First-principles data

r²SCAN+U predicts that CuMg4O5 (I4/mmm) has an imaginary dielectric function ε2 (interband only) at 3 eV of 0.36 and an imaginary dielectric function ε2 (interband only) at 5 eV of 0.75.
r2SCAN predicts that CaLa2Ni4Al2 (C2/m) has an imaginary dielectric function ε2 (interband only) at 3 eV of 12 and an imaginary dielectric function ε2 (interband only) at 5 eV of 5.1.
r2SCAN predicts that TiNbMnRu (P4mm) has an imaginary dielectric function ε2 (interband only) at 3 eV of 28 and an imaginary dielectric function ε2 (interband only) at 5 eV of 16.
r²SCAN+rVV10 predicts that Ag2 La1 Sb2 (Cmcm, orthorhombic) has an imaginary dielectric function ε2 (interband only) at 0.5 eV of 40, an imaginary dielectric function ε2 (interband only) at 0.75 eV of 23, an imaginary dielectric function ε2 (interband only) at 1 eV of 20, an imaginary dielectric function ε2 (interband only) at 1.25 eV of 17, an imaginary dielectric function ε2 (interband only) at 1.5 eV of 16 and an imaginary dielectric function ε2 (interband only) at 2 eV of 17.